First-principles data

rock-salt LaN, (1 0 0) surface plane, LaN termination above LaN, from the bulk band edges / HSE06 hybrid DFT / valence band maximum below the vacuum level 3.2 eV
Ag2MgInF7 weberite, (0 1 1) surface plane, a half layer of F termination above F, from the bulk band edges / r2SCAN meta-GGA / electron affinity (EA) 5.8 eV
zirconium copper silicide (ZrCuSi2) (space group P4/nmm, No. 129), (1 0 2) surface plane, CuSi termination above Zr / r2SCAN meta-GGA / displacement of surface copper atoms away from the middle of the slab -0.06 angstrom / displacement of surface silicon atoms away from the middle of the slab -0.21 angstrom
Sn2O3 (space group C2/m), (20-1) surface, ending in Sn over O, from the bulk band edges / r2SCAN+rVV10 / valence band maximum below the vacuum level 5.3 eV
calcium vanadium oxide (CaV2O5) (space group Pmmn, No. 59) / r2SCAN meta-GGA / magnetization M 0.0 μ_B/atom
enstatite (MgSiO3), N_O defect, Wyckoff 8c, x = 0.17, y = 0.2, z = 0.72 / r2SCAN with HSE06 band edges (remark: further charges may be stable) / FWHM at 300 K of the luminescence from electron capture by a centre of charge 0 0.86 eV
InSb2S4Cl (space group C2/m, No. 12), Sn_Sb defect, Wyckoff position 4i (0.45, 0, 0.22), at the chemical potential limit that most favours the defect / r2SCAN+rVV10 with HSE06 band edges (remark: further charges may be stable) / energy of formation for net charge +1 with the electron chemical potential at the VBM -0.05 eV / energy of formation for net charge 0 with the electron chemical potential at the VBM 0.69 eV / energy of formation for net charge -1 with the electron chemical potential at the VBM 1.33 eV
Sb2Te3 (space group C2/m, No. 12), N_Te defect, lattice site 4i, frac. coords [0.36, 0, 0.5] / r2SCAN+rVV10 with HSE06 band edges (remark: further charges may be stable) / transition level ε(+/-) measured from the VBM 0.01 eV / transition level ε(+/-) measured down from the CBM 0.51 eV
Sn2(SO4)3 (space group P-1, No. 2), Cl_O defect, lattice site 2i, frac. coords [0.32, 0.39, 0.86] / HSE06 hybrid DFT / transition level ε(+/-) measured from the VBM 2.49 eV / transition level ε(+/-) measured down from the CBM 2.13 eV
strontium calcium molybdenum oxide (Sr2CaMoO6) (space group P2_1/c, No. 14), La_Sr defect / r2SCAN with HSE06 band edges (remark: further charges may be stable; Its formation energy is below zero at every Fermi level, so either the crystal takes up this defect in bulk, or a competing phase that would limit it isn't listed) / transition level ε(+/0) measured from the VBM 3.11 eV / transition level ε(+/0) measured down from the CBM 0.68 eV
β-Si3N4, (C_N + Ge_Si) complex / HSE06 hybrid DFT (remark: some electrons of C_N–Ge_Si(-3) may be the host's own; shallow levels aren't counted) / lowest stable charge state -3 e
Pr6RuBr10 (space group P-1), (010) surface, ending in Br over Br and Pr / r2SCAN+rVV10 / surface energy γ 0.2 J m-2
Cu9O2(PO4)4(OH)2 (space group P-1, No. 2), (0 0 1) surface plane, O (out of CuO) termination above CuO, P (out of OP), a half layer of O, a half layer of O, O (out of OP), H, Cu, Cu (out of CuO) and O / r2SCAN meta-GGA / displacement of surface oxygen atoms away from the middle of the slab 0.15 angstrom
scandium zirconium nitride (ScZrN2) (space group P4/mmm, No. 123), dilute O_N defect / r2SCAN meta-GGA / E_sol at the solubility limit 0.24 eV / solute relaxation volume -0.1 Å³ per solute atom
Ca2Zr3O8 (space group C2/m), N on O's site, site 4i at 0.1 0 0.41 / r2SCAN with HSE06 band edges / transition level ε(0/-) measured from the VBM 2.08 eV / transition level ε(0/-) measured down from the CBM 3.32 eV
Li2AgGe (space group R-3m), (10-14) surface, ending in 2 Li over AgGe / r2SCAN meta-GGA / mean tensile surface stress (τ_11 + τ_22)/2 0.4 N/m
calcite-type ScBO3 (space group R-3c, No. 167), Sc_i defect / r2SCAN with HSE06 band edges / PL FWHM (300 K, hole capture, initial charge +2) 0.72 eV
W2SeS3 (space group P-6m2) / r2SCAN+rVV10 / computed direct band gap with SOC 0.89 eV
potassium oxide (KO3) (space group I4/mcm, No. 140), (1 0 1) surface plane, O termination above O and K2O2 / r2SCAN meta-GGA / displacement of surface oxygen atoms away from the middle of the slab -0.13 angstrom
Pb5ZrTi4O15 (space group Cmm2), O vacancy, site 2b at 0 0.5 0.89 / r2SCAN with HSE06 band edges (remark: further charges may be stable) / number of unpaired electrons (q = +2) 0.00 / number of unpaired electrons (q = +1) 1 / number of unpaired electrons (q = 0) 0.00
K5AgO2S (space group P4/mmm), O vacancy / DD-RSH-CAM (remark: further charges may be stable) / transition level ε(2+/+) measured from the VBM 0.20 eV / transition level ε(2+/+) measured down from the CBM 4.49 eV / transition level ε(+/0) measured from the VBM 2.74 eV / transition level ε(+/0) measured down from the CBM 1.96 eV
TiRhPtIn (space group I-4m2), (001) surface, ending in half a plane of RhPt over TiIn / r2SCAN meta-GGA / displacement of surface rhodium atoms away from the middle of the slab -0.37 angstrom / displacement of surface platinum atoms away from the middle of the slab -0.34 angstrom
indium selenide (In2Se3) (space group Imm2, No. 44), In_i defect / r2SCAN+rVV10 with HSE06 band edges (remark: further charges may be stable) / transition level ε(3+/+) measured from the VBM 0.88 eV / transition level ε(3+/+) measured down from the CBM 0.26 eV
K2NdP2S7 (space group P21/c), (10-3) surface, ending in half a plane of S over half a plane of K4S8, half a plane of S and P / r2SCAN+rVV10 (remark: 4f levels left out) / computed surface gap 2.44 eV